spinel Zn2SiO4 / PBE+D4 (remark: doubtful: it includes the strain energy of another functional's geometry) / energy relative to the Pbam structure: -56.78 meV/atom